Computed values

Task: estimate the PBEsol on HSE06 geometries result for vanadium on the silicon site neighboring chlorine on the carbon site in 4H-SiC (P6₃mc) (4H polytype, charge 0, spin 1, on the quasi-cubic site of C and the quasi-cubic site of Si, about Cs symmetry, nucleus: V with 4 C at 1.98 to 2.46 Å and 1 Cl at 2.35 Å, part of the defect and with the most spin) (remark: not checked against measurements).
Answer: eQV_zz/h (⁵¹V) -5.56 MHz